According to PBEsol, PdCuSb₄ in P4/mmm has an electronic density of states near the Fermi level (within about 0.2 eV) of 0.410 states/eV per atom. According to rSCAN, Mg2B3 in C2/m has an electronic density of states near the Fermi level (within about 0.2 eV) of 0.397 states/eV per atom. At the rev-vdW-DF2 level, C₂GeSi in R3m (-3% (0001) biaxial strain) shows an electronic density of states near the Fermi level (within about 0.2 eV) of 0.210 states/eV per atom, a strain energy of 29.01 meV atom⁻¹ and a mean biaxial stress (tension positive) of -13.30 GPa. At the r2SCAN level, Ba₃Pb₂Si₂ in Immm shows an electronic density of states near the Fermi level (within about 0.2 eV) of 0.640 states/eV per atom. According to PBEsol, Na₂SnH₅F in I4mm has an electronic density of states near the Fermi level (within about 0.2 eV) of 0.017 states/eV per atom. At the LDA level, Mn₂PtIn in F4̄3m (with the lattice vectors of Mn₂CoIn) shows an electronic density of states near the Fermi level (within about 0.2 eV) of 0.893 states/eV per atom, a mean magnitude of the group velocity on the Fermi surface of 2.005 10⁵ m/s, an electron spin polarization in an energy window around EF of -28.22 % and a highest spin moment of any atom of 2.984 μB. According to v2-sregTM, SnGe3Pb6 in I-4m2 (-1.5% biaxial strain in the (001) plane) has an electronic density of states near the Fermi level (within about 0.2 eV) of 0.185 states/eV per atom. According to WC, PbRhO₃ in P6₃/mmc has an electronic density of states near the Fermi level (within about 0.2 eV) of 0.567 states/eV per atom. According to optB88-vdW, TaZnTl₂ in P4/mmm has an electronic density of states near the Fermi level (within about 0.2 eV) of 0.655 states/eV per atom and a mean magnitude of the group velocity on the Fermi surface of 4.808 10⁵ m/s. According to rSCAN, ZrNbVN₃ in Imm2 (-1.6% (001) biaxial strain) has an electronic density of states near the Fermi level (within about 0.2 eV) of 0.400 states/eV per atom, an electron spin polarization in an energy window around EF of 22.15 % and a highest spin moment of any atom of 1.752 μB. At the PBEsol level, Mg₃Y₂Co₂ in Cmmm (under +1.2% shear between [100] and [010]) shows an electronic density of states near the Fermi level (within about 0.2 eV) of 0.739 states/eV per atom, a strain energy of 0.324 meV atom⁻¹ and a shearing stress of 0.408 GPa. At the PBEsol level, Ti₅In in Cmmm shows an electronic density of states near the Fermi level (within about 0.2 eV) of 1.344 states/eV per atom. According to revTPSS, WRu2Pt in Amm2 (-1% biaxial strain in the (001) plane) has an electronic density of states near the Fermi level (within about 0.2 eV) of 0.735 states/eV per atom, a strain energy of 4.620 meV atom⁻¹ and a mean biaxial stress (tension positive) of -5.293 GPa. At the WC level, Cr₂NbWN₄ in P3m1 shows an electronic density of states near the Fermi level (within about 0.2 eV) of 0.419 states/eV per atom. According to r2SCAN, W₂Ru₅Ni in Amm2 (remark: doubtful: the average over energy may be far from the value at the Fermi level itself, and can even change the other way) has an electronic density of states near the Fermi level (within about 0.2 eV) of 0.631 states/eV per atom. At the PBEsol level, Fe3Al in Fm-3m (-3.6% uniaxial strain along [111], other dimensions held) shows an electronic density of states near the Fermi level (within about 0.2 eV) of 0.943 states/eV per atom, a mean magnitude of the group velocity on the Fermi surface of 2.165 10⁵ m/s, an electron spin polarization in an energy window around EF of -17.10 %, a highest spin moment of any atom of 2.220 μB, a magneto-crystalline anisotropy energy per atom (positive values indicate an easy axis) of -0.029 meV atom⁻¹ and a magnetocrystalline anisotropy constant K (K > 0 for an easy axis) of -0.424 MJ/m³. Experimentally, unstrained Fe3Al (Fm-3m) has an ordered moment of 1.46 μB (for Fe, Fe II site, average) and a magnetic anisotropy constant of -0.008 MJ/m³ (298 K, annealed, fully ordered, 13.9 wt% Al).